First-principles data

formula, space group, functional, remark, energy of mixing from TaPt2 and NbPt2 in the I4/mmm structure [meV/atom]
orthorhombic ordered Ta₀.₇₅Nb₀.₂₅Pt₂, "Immm, #71", DFT-HSE06, doubtful: it includes the strain energy of another functional's geometry, -0.229
orthorhombic ordered Ta₀.₅Nb₀.₅Pt₂, "Cmmm, #65", PET-OMat-S (machine-learned potential), -, -1.450